DFT results

HSE06 gives Cd₂SnCuS₄ (Imm2) a theoretical electronic band gap of 0.00 eV.
r2SCAN predicts that TiCoB₂ (P2₁/c) has a theoretical electronic band gap of 0.00 eV.
PBEsol gives C₆N₆O₃ (P2₁/c) (P = 4 GPa) a theoretical electronic band gap of 3.46 eV.
HSE06 predicts that Ba4SrCaN2Bi2 (Cmmm) has a theoretical electronic band gap of 0.24 eV.
HSE06 predicts that double perovskite Sr₂CaIrO₆ (remark: not the ground state) has a theoretical electronic band gap of 1.54 eV.
HISS gives FeCo₄Pd (P6/mmm) a theoretical electronic band gap of 0.00 eV.
PBEsol gives Ag₂SnSTe₂ (P3m1) a theoretical electronic band gap of 0.00 eV.
B3LYP predicts that AlSb (F-43m) has a theoretical electronic band gap of 2.40 eV. In experiments on it, the band gap is 1.6 eV (300 K).
HSE06 predicts that Pt₇Cu (Fm-3m) (+3% biaxial strain parallel to (001), zero out-of-plane strain) has a theoretical electronic band gap of 0.00 eV.
LDA gives C₂H₆Zn (P2₁/c) (P = 4 GPa) a theoretical electronic band gap of 3.89 eV.
PBEsol predicts that Ba2SrIn3Ge3H3 (R3) has a theoretical electronic band gap of 0.48 eV.
HSE06 predicts that CaIn₂SiO₆ (Cc) has a theoretical electronic band gap of 3.73 eV.
SCAN+rVV10 gives Fe₅Pt₂PdNi₂ (P4/mmm) a theoretical electronic band gap of 0.00 eV.
HSE06 predicts that La₃YLu₂O₉ (P3m1) (+1.5% uniaxial deformation along [0001]) has a theoretical electronic band gap of 5.34 eV.
HISS predicts that UCo₅Si₃ (P4/mmm) (under biaxial strain of +2.25% in the (001) plane) has a theoretical electronic band gap of 0.00 eV.
HSE06 gives Sr₃GeO₅ (P-43m) a theoretical electronic band gap of 3.86 eV.